Crystal  Space group  System  Theory  Remark  Result
ZnSc2InN  P4/mmm, no. 123  -  PBEsol  -  mean atomic volume 16.3 Å^3/atom
Li2OsCl6  R-3  -  r2SCAN+D3(BJ)  doubtful: the run may have ended in a false, metastable or unconverged electronic or spin state  softest optical mode frequency at q = 0 (negative if unstable) -601.3 cm^-1
MgSnF6  C2/m  -  AK13  -  ⟨ε∞⟩ 1.815; directionally averaged long-wavelength refractive index 1.347
MgSnZn2Te4  C2/m, no. 12  -  PBEsol  -  ΘD (elastic) 230.4 K
Y3InS6  R3, no. 146  -  r2SCAN+D3(BJ)  -  ⟨ε∞⟩ 6.083; directionally averaged long-wavelength refractive index 2.466; extraordinary minus ordinary refractive index -0.022
Ta4As3P5  P1  -  PET-OMAD-S (machine-learned potential)  -  mean atomic volume 16.4 Å^3/atom
Sc3InN4  Cmmm  -  r2SCAN  -  first-shell N bond distance (max.) 2.339 angstrom
CuAl3  Pm-3m  on the lattice of TiAl3  PBEsol  -  bulk resistivity at room temperature 6.3 μΩ cm
K2FCl  R-3m, no. 166  -  r2SCAN  -  me* 0.50 m_0
V6WSi  Pm-3, no. 200  -  PET-OMat-S (machine-learned potential)  -  E_form -0.22 eV atom⁻¹
La4Y2SnSiC2  I4/mmm, no. 139  -  HSE06  -  transverse wave speed cT in a polycrystalline solid 2.996 km/s; ΘD (elastic) 332.5 K
SrGeF6  Fm-3m, no. 225  biaxial ε∥ = +1.2%, (111) plane  r2SCAN  -  mean atomic volume 18.7 Å^3/atom
Rb3NbO4  I4/mmm  -  HSE06  -  E_form -1.56 eV atom⁻¹
NaLuPo2  R-3m, no. 166  uniaxial [11-20] strain of +2.4%  r2SCAN  without LO-TO splitting  highest optical phonon frequency at Γ 146 cm^-1
WVS3Te  P3m1, no. 156  -  HSE06+D3(BJ)  -  softest optical mode frequency at q = 0 (negative if unstable) 44.59 cm^-1
AgCuMn2O4  P-6m2, no. 187  -  optB86b-vdW  not the ground state  N(E) within ~0.2 eV of EF 0.491 states/eV per atom; spin polarisation in the vicinity of the Fermi level 81.57 %; largest atomic spin magnetic moment 3.656 μB